Cr2Mn3Al in P4/mmm (at 7.5 GPa) was studied in SCAN, where its electronic DOS in a window of about ±0.2 eV centered on the Fermi energy equals 0.463 states/eV per atom. Within BEEF-vdW, ScPt6Bi in P4/mmm, no. 123 is found to have an electronic DOS in a window of about ±0.2 eV centered on the Fermi energy of 0.475 states/eV per atom. Ti2InN in R3m was studied in r²SCAN, where its electronic DOS in a window of about ±0.2 eV centered on the Fermi energy equals 0.551 states/eV per atom and its average vF equals 2.901 10⁵ m/s. Within SCAN, Mg4Pt2GaSn in P-6m2, no. 187 (uniaxial strain ε = +1% along [1-100]) is found to have an electronic DOS in a window of about ±0.2 eV centered on the Fermi energy of 0.176 states/eV per atom.